Calculated properties

Y10In3Bi3 [P-62m]; DFT (r2SCAN); log-log slope of magnetic moment versus volume 2.52; K 60.0 GPa